Formula  Symmetry  Case  measured  Functional  Remark  Result
hexagonal vanadium monoselenide (VSe)  P6$_{3}$/mmc, hexagonal  -  -  LDA  not the ground state  magnetization M 1.2 μB per atom
trigonal Sc$_{2}$MnIr$_{3}$  P$\bar{3}$m1, trigonal  -  -  LDA  doubtful: it includes the strain energy of another functional's geometry  ΔH$_{f}$ -0.6 eV atom⁻¹
trigonal ordered Cd$_{0.5}$Hg$_{0.5}$Se$_{0.25}$Te$_{0.75}$  P3m1, trigonal  -  -  HSE  -  computed direct gap E$_{g}$,dir 0.327 eV
tetragonal Ba$_{3}$In$_{2}$O$_{6}$  I4/mmm, tetragonal  +1.5% strain along [100], no Poisson relaxation  -  optB88-vdW  -  m$_{h}$* (harmonic average over directions) 1.364 mₑ
β-iron monoboride  -  -  Young's modulus = 343 GPa (298 K), Poisson's ratio = 0.15  PET-OMat-S (machine-learned potential)  -  Hill shear modulus 143.0 GPa; Young's modulus (Voigt–Reuss–Hill average) 360.0 GPa; Poisson's ratio (Hill) 0.259; v$_{L}$ (polycrystal) 7.955 km/s; S-wave velocity of the polycrystalline material 4.537 km/s; elastic-constant Debye temperature T$_{D}$ 751.6 K
tetragonal Fe$_{5}$Al$_{4}$Si  P4/mmm, tetragonal  -  -  rev-vdW-DF2  -  magnetization M 0.2 μB per atom
AsInPbCl6  P312  -  -  SevenNet-0 (machine-learned potential)  -  lowest optical-branch frequency at the BZ center (negative for an imaginary mode) -128.3 cm^-1
orthorhombic ZnSnAsP  I2$_{1}$2$_{1}$2$_{1}$, orthorhombic  -  -  evGW@r2SCAN  -  computed band gap 1.2 eV